DFT results

* silicon substituted for carbon near the interface of SiO<sub>2</sub> with the (1-100) face of 4H-SiC, 1.9 Å into the 4H-SiC from interface 1, at a site bonded to 4 Si: HSE06 (remark: one site in one model) spin-only total magnetic moment of the supercell, charge state +1 1 μ_B, closest-neighbor bond length of the Si atom, to another Si, charge state +1 2.178 angstrom, IAO charge on the silicon atom (q = +1) -0.20 e, largest Hirshfeld-projected spin on any one atom, an Si atom, charge state +1 0.24 μ_B
* Ga on As's site near the interface of Al2O3 on cation-terminated In0.5Ga0.5As(001), 2.6 Å into the In0.5Ga0.5As from interface 1, the upper cation-terminated (001) face of In0.5Ga0.5As against Al2O3, at a site bonded to 2 Ga + 2 In: HSE06 (remark: one site in one model; its depth differs with its charge) spin-only total magnetic moment of the supercell, charge state +1 1 μ_B, d(Ga–O), shortest bond of the Ga atom, q = +1 1.912 angstrom, IAO charge on the gallium atom (q = +1) 0.52 e, largest Hirshfeld-projected spin on any one atom, an Ga atom, charge state +1 0.27 μ_B
* N replacing O near the interface of an amorphous HfO<sub>2</sub> layer on amorphous SiO<sub>2</sub>, 0.7 Å into the amorphous HfO2 from interface 1, at a site bonded to 1 Hf + 1 Si: HSE06 (remark: one site in one model) spin-only total magnetic moment of the supercell, charge state +1 0.00 μ_B, d(N–O), shortest bond of the N atom, q = +1 1.539 angstrom, IAO charge on the nitrogen atom (q = +1) -0.67 e
* one Si atom on free-standing graphene with a six-atom hole (one ring) whose 6 rim atoms are replaced by O, at the transition state for passing through: RPBE-D3(0) on r²SCAN+rVV10 geometries (remark: bonds of the sheet break open) net spin magnetic moment μ<sub>s</sub> 1.98 μ_B